crystal & symmetry & case & method & remark & result \\
\hline
ZrMnCu2 & P4mm & on the lattice of ZrTiCu2 & PBEsol & - & average DOS within approximately ±0.4 eV of the Fermi level 0.965 states/eV per atom; electron spin polarization in an energy window around EF -23.19 %; largest atomic spin magnetic moment 3.532 Bohr magnetons \\
Cu8SbAs3 & Amm2 & +1% biaxial strain in the (010) plane, other dimensions held & r2SCAN & - & average DOS within approximately ±0.4 eV of the Fermi level 0.310 states/eV per atom; strain energy per atom 2.109 meV/atom; average in-plane stress (tensile positive) 2.526 GPa \\
wurtzite manganous oxide & - & no spin & PBE & - & average DOS within approximately ±0.4 eV of the Fermi level 0.794 states/eV per atom \\
RuCo3Si8 & Cmmm & at 5 GPa & PBEsol & - & average DOS within approximately ±0.4 eV of the Fermi level 0.398 states/eV per atom \\
TaNbTiN3 & P-6m2 & - & revTPSS & - & average DOS within approximately ±0.4 eV of the Fermi level 0.354 states/eV per atom \\
W2Ta2S5Se3 & P3m1 & - & vdW-DF-cx & - & average DOS within approximately ±0.4 eV of the Fermi level 0.341 states/eV per atom \\
Ni2Pt2GeSi3 & Pm & - & r2SCAN & - & average DOS within approximately ±0.4 eV of the Fermi level 0.265 states/eV per atom \\
NiMn & Amm2 & - & rev-vdW-DF2 & - & average DOS within approximately ±0.4 eV of the Fermi level 1.291 states/eV per atom; largest atomic spin magnetic moment 2.158 Bohr magnetons \\
ZrHfGe2 & Pmmn & - & PW91 & - & average DOS within approximately ±0.4 eV of the Fermi level 0.432 states/eV per atom \\
Ni8GeSi7 & Pm & - & PBEsol & - & average DOS within approximately ±0.4 eV of the Fermi level 0.290 states/eV per atom \\
RuNbN2 & P3m1 & at 10 GPa & PBEsol & - & average DOS within approximately ±0.4 eV of the Fermi level 0.584 states/eV per atom \\
Nb3CN2 & Pmmn & -2% biaxial strain in the (001) plane & WC & - & average DOS within approximately ±0.4 eV of the Fermi level 0.445 states/eV per atom \\
Ti7C3N4 & R3m & +1.5% biaxial strain in the (11-20) plane & r2SCAN & - & average DOS within approximately ±0.4 eV of the Fermi level 0.318 states/eV per atom; strain energy per atom 8.100 meV/atom; average in-plane stress (tensile positive) 8.738 GPa \\
Zr5TiN6 & C2/m & +3% uniaxial strain along [001] & r2SCAN+rVV10 & - & average DOS within approximately ±0.4 eV of the Fermi level 0.353 states/eV per atom \\
Ga2NP & Cm & -1% uniaxial strain along [100] & PBEsol & - & average DOS within approximately ±0.4 eV of the Fermi level 0.019 states/eV per atom; strain energy per atom 0.844 meV/atom; longitudinal stress in uniaxial tension (+) or compression (−) -1.743 GPa \\
Ti3MoS8 & P-6m2 & - & PBE+D3(BJ) & doubtful & average DOS within approximately ±0.4 eV of the Fermi level 0.270 states/eV per atom \\
TaZrSe4 & P-3m1 & - & LDA & - & average DOS within approximately ±0.4 eV of the Fermi level 0.539 states/eV per atom \\
TaNbO4 & P-421m & - & LDA & - & average DOS within approximately ±0.4 eV of the Fermi level 0.443 states/eV per atom \\
MnB4 & Pnnm & no spin & PBEsol & - & average DOS within approximately ±0.4 eV of the Fermi level 0.342 states/eV per atom \\
Hf3Co4Ni2Si6 & F222 & +1% biaxial strain in the (001) plane & PBE & - & average DOS within approximately ±0.4 eV of the Fermi level 0.632 states/eV per atom \\
Pt8Ge3Si5 & Pm & +4.5% shear strain between [010] and [100] & LDA & - & average DOS within approximately ±0.4 eV of the Fermi level 0.255 states/eV per atom; strain energy per atom 5.738 meV/atom; shear stress σs 2.721 GPa \\
W3MoGeSi7 & Pmm2 & +2.25% shear strain between [001] and [010] & LDA & - & average DOS within approximately ±0.4 eV of the Fermi level 0.146 states/eV per atom \\
CuZnO2 & P3m1 & on the lattice of CdZnO2 & r2SCAN & doubtful: a control may not isolate what it is meant to, or may not be quite as described & average DOS within approximately ±0.4 eV of the Fermi level 0.303 states/eV per atom; electron spin polarization in an energy window around EF -53.09 %; largest atomic spin magnetic moment 0.745 Bohr magnetons \\
HfTiNbN3 & P-3m1 & P-3m1 order with 0% unlike pairs & MS2 & - & average DOS within approximately ±0.4 eV of the Fermi level 0.388 states/eV per atom \\